[scalar-relativistic CCSD(T)] an isolated pair of neutral O and Sr atoms, lowest electronic state found, spin-unrestricted (remark: unlike r2SCAN's): number of spin-up minus spin-down electrons with the atoms 0.35 Å apart = 0.00, number of spin-up minus spin-down electrons with the atoms 0.5 Å apart = 0.00
[r2SCAN+rVV10] gaseous di-sec-butylamine (HNsBu2), C atom (bonded to 3 H and C; the 3rd highest in binding energy of 3 such; one of 2 alike), isolated molecule: length of the C–H bond = 1.09 Å, d(C–C) = 1.52 Å